{"compound": "orthorhombic Sb₂S₃", "method": "evGW0@r2SCAN", "calculated widest gap near the Fermi level [eV]": 1.657, "calculated gap between filled and empty levels [eV]": 1.657, "measured": "band gap = 1.7 eV (orthorhombic, 300 K)"}
{"compound": "rhombohedral Ba₂LaRuO₆ (barium lanthanum ruthenium oxide)", "space_group": "R3̄", "system": "Cl(O) defect, 1/18 substitution", "method": "DFT-HSE06", "remark": "not the ground state; doubtful", "calculated widest gap near the Fermi level [eV]": 0.516}
{"compound": "rhombohedral Sr₃Gd₄O₉ (strontium gadolinium oxide)", "space_group": "R3", "system": "neutral V(Sr) defect (site 1 of 3), 32-atom supercell", "method": "DFT-HSE06", "calculated widest gap near the Fermi level [eV]": 3.197, "calculated gap between filled and empty levels [eV]": 0.066, "net spin moment of the cell [μB]": 54, "largest spin moment on one atom [μB]": 6.934}
{"compound": "monoclinic In₅As₃S₃", "space_group": "Pm", "system": "neutral V(S) defect (2-fold site), 33-atom supercell", "method": "r2SCAN+rVV10", "calculated widest gap near the Fermi level [eV]": 0.474, "calculated gap between filled and empty levels [eV]": 0.474}
{"compound": "monoclinic Sb₃AsSe₆", "space_group": "P2₁/m", "system": "Sn(As) defect, 1/4 substitution", "method": "HSE06+D3(BJ)", "calculated widest gap near the Fermi level [eV]": 0.595, "calculated gap between filled and empty levels [eV]": 0.000}
{"compound": "Y3Sc2Al3O12", "space_group": "Ia-3d", "system": "neutral Sc-on-Y antisite, 80-atom cell", "method": "DFT (LDA)", "calculated widest gap near the Fermi level [eV]": 3.995, "calculated gap between filled and empty levels [eV]": 3.995, "measured": "undoped Y3Sc2Al3O12 (garnet, Ia-3d): band gap = 6.0 eV (298 K)"}
{"compound": "triclinic TeBr₄", "space_group": "P1̄", "system": "neutral Liᵢ defect, 30-atom supercell", "method": "HSE06+D3(BJ)", "remark": "doubtful", "calculated widest gap near the Fermi level [eV]": 1.227}
{"compound": "trigonal ordered W₀.₂₅Mo₀.₇₅S₁.₅Te₀.₅", "space_group": "P3m1", "method": "optB88-vdW", "calculated widest gap near the Fermi level [eV]": 0.345, "calculated gap between filled and empty levels [eV]": 0.345}